Computed values

Ru₂B₃ (P6₃/mmc), Zr dopant on a Ru site (Zr(Ru)), 1 in 16; BEEF-vdW; DOS within ~0.4 eV of EF 0.249 states/eV per atom